Calculated properties

With PBEsol, we obtain for Mg2SSe (P3m1) a volume of 24.3 Å³/atom. With PBEsol, we obtain for a freestanding sheet of VSn$_2$PtS$_8$ (-0.8% biaxial strain in its plane) a density of states within about 0.2 eV of the Fermi level of 0.256 states/eV per atom, a spin polarisation near the Fermi level of 99.67 %, a largest spin moment on one atom of 1.171 μB, an energy relative to the unstrained cell of 1.339 meV/atom and a mean in-plane stress, positive in tension of -0.739 N/m.